First-principles data

[hybrid DFT (HSE06)] LaNb3O9 in C2/m: theoretical band gap including spin-orbit coupling = 3.24 eV; vs measured: LaNb3O9 (perovskite): band gap 3.22 eV
[r2SCAN+rVV10] Gd8O13 in No. 10: calculated density = 8.22 g/cm3, energy relative to competing phases = 70 meV atom⁻¹, crystal binding energy relative to isolated atoms = 6.92 eV/atom